Hg3ZnSTe3 (space group R3m, #160) by DFT (r2SCAN) → formation energy -0.29 eV per atom
IrPt2Cu3 (space group Pmmm, #47), using the CoPt2Cu3 cell parameters by PBEsol+SOC → density of states within about 0.2 eV of the Fermi level 0.670 states/eV per atom
LaNiO6I (space group P312, #149) by DFT (PBEsol) → volume 13.3 Å³ per atom
Hf4Zr4CN (space group C2/m, #12) by DFT (r2SCAN) → formation energy -0.63 eV per atom
Zn5HgSSe5 (space group R3) by Stillinger-Weber (force field) → elastic constant C44 26.79 GPa, Poisson's ratio (Hill average) 0.324, longitudinal speed of sound in a polycrystal 4.416 km/s, transverse speed of sound in a polycrystal 2.254 km/s, elastic Debye temperature 264.2 K
VRe8 (space group I4/mmm, #139), using the VW8 cell parameters by PBEsol+DMFT → largest lasting moment of a d shell in the paramagnet 0.176 μB, largest instantaneous moment of a d shell 1.754 μB, mass enhancement of the quasiparticles 1.034
palladium diphosphide (PdP2) (space group Pa-3, #205) by DFT (r2SCAN) → bulk modulus 153 GPa
MgSc3O (space group Cmmm) by LAK → density of states within about 0.2 eV of the Fermi level 0.547 states/eV per atom
Eu2O2Te (space group P-3m1) by MACE-MPA-0 (machine-learned potential) (remark: without LO-TO splitting) → highest zone-center phonon frequency 340 cm⁻¹
TaSn2PtS8 (space group P2/m, #10), biaxial ε_∥ = +1%, (001) plane by rev-vdW-DF2 → volume 21.6 Å³ per atom
SrTiPb2O6 (space group F-43m, #216) by MS2 (remark: doubtful: it includes the strain energy of another functional's geometry) → formation energy -2.02 eV per atom
Pb4SSe2Te (space group C2/m, #12), +1.5% biaxial (001) strain at constant perpendicular cell length by DFT (PBEsol) (remark: doubtful) → mean electron effective mass 0.12 electron masses
SrLaAgZn (space group Pm, #6) by hybrid DFT (HSE06) → density of states within about 0.4 eV of the Fermi level 0.745 states/eV per atom
In4AlP4As (space group I-4m2) by DFT (r2SCAN) → formation energy -0.43 eV per atom
ZnPd3 (space group P63/mmc, #194) by DFT (PBEsol) → bulk modulus 182 GPa
Zr3C2 (space group P4/mbm, #127) by hybrid DFT (HSE06) → elastic constant C33 343.1 GPa, elastic constant C44 125.4 GPa, Poisson's ratio (Hill average) 0.236, longitudinal speed of sound in a polycrystal 6.707 km/s, transverse speed of sound in a polycrystal 3.943 km/s, elastic Debye temperature 547.2 K